DFT results

Task: estimate the r²SCAN shifted to the HSE06 gap result for rhombohedral aluminium carbide.
Answer: calculated absorption onset relative to the band gap 1.54 eV, direct absorption onset at α = 10 μm⁻¹ 4.29 eV, direct-transition absorption coefficient α(589 nm) 0.00 per μm and ideal solar cell efficiency η (thickness L = 0.5 μm, direct absorption) 1.1 %

Task: estimate the r²SCAN+rVV10 shifted to the HSE06 gap result for LiIn2GaI4 (space group P2/m).
Answer: calculated absorption onset relative to the band gap 0.32 eV, direct absorption onset at α = 10 μm⁻¹ 2.67 eV, direct-transition absorption coefficient α(589 nm) 2.9 per μm and ideal solar cell efficiency η (thickness L = 0.5 μm, direct absorption) 22.9 %